Computed values

crystal & space group & system & method & result \\
\hline
SnGe$_2$Se$_6$ & C2/c, monoclinic & - & GW (G0W0@r2SCAN) & computed minimum direct band gap 2.345 eV \\
SrSnS$_2$ & P4/mmm, tetragonal & same cell size and shape as CaSnS$_2$ & HSE06 & lowest zone-center optical phonon frequency (negative if imaginary) -115.5 cm^-1 \\